DFT results

Crystal & Method & Axial zero-field splitting [MHz] & Transverse zero-field splitting E [MHz] & Isotropic hyperfine coupling of ¹³C at C1 [MHz] & Anisotropic component b of the hyperfine interaction with ¹³C at C1 [MHz] \\
\hline
NV⁻ in 3C-SiC at (−2, +2, −2)% strain & PBE (216 sites) & 969.6 & 7.27 & 58.7 & 21.3 \\